DFT results

VTiBr6 (P-31m) by HSE06+D3(BJ) => mean atomic volume 27 A^3/atom
GaIr2Zr (I4/mmm), keeping the TiIr2Ga lattice by HSE => density of states N(E) averaged over approximately EF ± 0.2 eV 0.168 states/eV per atom, mean Fermi velocity ⟨vF⟩ 10.61 10⁵ m/s
KNaSiF6 (P312) by r²SCAN => wavenumber of the lowest-lying optical phonon at the Brillouin zone centre (negative if imaginary) 37.84 cm⁻¹, average high-frequency dielectric constant 1.724, zero-frequency electronic refractive index (directional average) 1.313, birefringence Δn (ne − no) -0.006
A15 AuTa3, [001] axis strained uniaxially by -0.5% by MACE-MPA-0 (machine-learned potential) => strain-induced change in total energy 0.317 meV per atom, σ (uniaxial, tension positive) -1.155 GPa
W2MoH3 (Cmcm) by r2SCAN+SOC => density of states N(E) averaged over approximately EF ± 0.4 eV 0.369 states/eV per atom, ΔE_mix vs. P63/mmc WH and P63/mmc MoH 0.919 meV per atom
ordered MgS0.5Te0.5 (P3m1) by GLLB-SC => computed Eg 3.5 eV
MnCuPtAu (Pmmm) by HSEsol => computed Eg 0.0 eV
NbAlCa2O6 (I4/m) by r²SCAN (remark: without LO-TO splitting) => highest phonon wavenumber at q = 0 (without LO–TO splitting) 860 cm⁻¹